Computed values

Crystal; Space group; Functional; Result
AlPoBr; P2_1/c; r²SCAN+rVV10; "avg. Bader charge (Al) 1.95 e; avg. Bader charge (Po) -1.14 e; avg. Bader charge (Br) -0.81 e"
Er5Pd2In4; Pbam; DFT (r2SCAN); "avg. Bader charge (Er) 1.44 e; avg. Bader charge (Pd) -1.58 e; avg. Bader charge (In) -1.01 e"
Sc6Ni5Pt; Cmmm; DFT (r2SCAN); "avg. Bader charge (Sc) 1.52 e; avg. Bader charge (Ni) -1.41 e; avg. Bader charge (Pt) -2.07 e"
C6H18O6P3RuS6; C2/c; r²SCAN+rVV10; "avg. Bader charge (Ru) 0.86 e; avg. Bader charge (H) 0.06 e; avg. Bader charge (C) 0.41 e; avg. Bader charge (P) 2.74 e; avg. Bader charge (O) -1.36 e; avg. Bader charge (S) -0.75 e"
Y2Pd9Ag; P4/mmm; DFT (r2SCAN); "avg. Bader charge (Y) 1.74 e; avg. Bader charge (Pd) -0.40 e; avg. Bader charge (Ag) 0.16 e"
CaRhB4; Cmmm; DFT (r2SCAN); "avg. Bader charge (Ca) 1.39 e; avg. Bader charge (Rh) -0.06 e; avg. Bader charge (B) -0.33 e"
Hf2TiS4; C2/m; DFT (r2SCAN); "avg. Bader charge (Hf) 1.92 e; avg. Bader charge (Ti) 1.49 e; avg. Bader charge (S) -1.33 e"
Pd14AgAl; Amm2; DFT (r2SCAN); "avg. Bader charge (Pd) -0.12 e; avg. Bader charge (Ag) -0.01 e; avg. Bader charge (Al) 1.73 e"
NaSr2LaTi4O12; P-42m; DFT (r2SCAN); "avg. Bader charge (Na) 0.90 e; avg. Bader charge (Sr) 1.62 e; avg. Bader charge (La) 2.18 e; avg. Bader charge (Ti) 2.34 e; avg. Bader charge (O) -1.31 e"
Ca5Al; Cmmm; DFT (r2SCAN); "avg. Bader charge (Ca) 0.60 e; avg. Bader charge (Al) -3.02 e"
MgCrV(PO4)2F2; P-1; r²SCAN+U; "avg. Bader charge (Mg) 1.78 e; avg. Bader charge (Cr) 1.97 e; avg. Bader charge (V) 2.11 e; avg. Bader charge (P) 3.90 e; avg. Bader charge (O) -1.51 e; avg. Bader charge (F) -0.78 e"
YSnOSe2; P4/nmm; r²SCAN+rVV10; "avg. Bader charge (Y) 2.16 e; avg. Bader charge (Sn) 1.08 e; avg. Bader charge (O) -1.41 e; avg. Bader charge (Se) -0.91 e"
Y6Mg2C; C2/m; DFT (r2SCAN); "avg. Bader charge (Y) 1.07 e; avg. Bader charge (Mg) -1.61 e; avg. Bader charge (C) -2.53 e"
Ti5S8; Cm; r²SCAN+rVV10; "avg. Bader charge (Ti) 1.73 e; avg. Bader charge (S) -1.08 e"
CrCoAs; P-62m; DFT (r2SCAN); "avg. Bader charge (Cr) 0.94 e; avg. Bader charge (Co) -0.02 e; avg. Bader charge (As) -0.92 e"
Ra2PbF6; Immm; DFT (r2SCAN); "avg. Bader charge (Ra) 1.75 e; avg. Bader charge (Pb) 1.62 e; avg. Bader charge (F) -0.85 e"
CsNiPuS3; Cmcm; r²SCAN+rVV10; "avg. Bader charge (Cs) 0.81 e; avg. Bader charge (Ni) 0.54 e; avg. Bader charge (Pu) 1.85 e; avg. Bader charge (S) -1.07 e"
BaCuTiS3; Cmcm; DFT (r2SCAN); "avg. Bader charge (Ba) 1.47 e; avg. Bader charge (Cu) 0.47 e; avg. Bader charge (Ti) 1.69 e; avg. Bader charge (S) -1.21 e"
MgS2O6·6H2O; P-1; r²SCAN+rVV10; "avg. Bader charge (Mg) 1.78 e; avg. Bader charge (H) 0.64 e; avg. Bader charge (S) 3.31 e; avg. Bader charge (O) -1.34 e"
Cs2UBr4F2; C2/m; r²SCAN+U; "avg. Bader charge (Cs) 0.88 e; avg. Bader charge (U) 2.51 e; avg. Bader charge (Br) -0.71 e; avg. Bader charge (F) -0.71 e"
Y5AuGa4; P4/mmm; DFT (r2SCAN); "avg. Bader charge (Y) 1.52 e; avg. Bader charge (Au) -1.77 e; avg. Bader charge (Ga) -1.45 e"
HfTaSb; I4/mmm; DFT (r2SCAN); "avg. Bader charge (Hf) 1.27 e; avg. Bader charge (Ta) 0.24 e; avg. Bader charge (Sb) -1.51 e"
Tl2US4; Pbam; r²SCAN+rVV10; "avg. Bader charge (Tl) 0.65 e; avg. Bader charge (U) 2.15 e; avg. Bader charge (S) -0.86 e"
antifluorite magnesium stannide; -; DFT (r2SCAN); "avg. Bader charge (Mg) 1.52 e; avg. Bader charge (Sn) -3.03 e"
C13H11FeNO; P-1; r²SCAN+rVV10; "avg. Bader charge (N) -1.29 e; avg. Bader charge (H) 0.10 e; avg. Bader charge (Fe) 0.84 e; avg. Bader charge (C) 0.05 e; avg. Bader charge (O) -1.21 e"
SrPd2GaAl; P4/nmm; DFT (r2SCAN); "avg. Bader charge (Sr) 1.40 e; avg. Bader charge (Pd) -1.48 e; avg. Bader charge (Ga) 0.17 e; avg. Bader charge (Al) 1.38 e"
Ba2IrGa; R3m; r²SCAN+rVV10; "avg. Bader charge (Ba) 0.82 e; avg. Bader charge (Ir) -1.62 e; avg. Bader charge (Ga) -0.02 e"
SrZr3N4; P6_3/mmc; DFT (r2SCAN); "avg. Bader charge (Sr) 1.34 e; avg. Bader charge (Zr) 2.11 e; avg. Bader charge (N) -1.92 e"
V6IrSn; Pm-3; DFT (r2SCAN); "avg. Bader charge (V) 0.60 e; avg. Bader charge (Ir) -2.39 e; avg. Bader charge (Sn) -1.23 e"
Sc4TiTa3N8; R-3m; DFT (r2SCAN); "avg. Bader charge (Sc) 1.77 e; avg. Bader charge (Ti) 1.79 e; avg. Bader charge (Ta) 2.11 e; avg. Bader charge (N) -1.90 e"
Rb4La3AcSe8; R-3m; r²SCAN+rVV10; "avg. Bader charge (Rb) 0.79 e; avg. Bader charge (La) 1.86 e; avg. Bader charge (Ac) 2.00 e; avg. Bader charge (Se) -1.34 e"
Zr2TiPtN; P4/mmm; DFT (r2SCAN); "avg. Bader charge (Zr) 1.66 e; avg. Bader charge (Ti) 1.33 e; avg. Bader charge (Pt) -2.63 e; avg. Bader charge (N) -2.04 e"